DFT results

Calculations on a N3≡Ga• dangling bond near the SiO2/GaN(1-100) interface (0.7 Å into the GaN from interface 2, total charge +1, reaction: Ga-H + H on an anion → bare Ga + H2) with r²SCAN (remark: one path at one site in one model; not checked against measurements) yield an ETS relative to isolated DB⁰ + H2(g) + h⁺ at the GaN VBM of -1.93 eV and a final-state energy relative to the isolated neutral dangling bond, gas-phase H2 and a hole at the GaN VBM of -2.22 eV.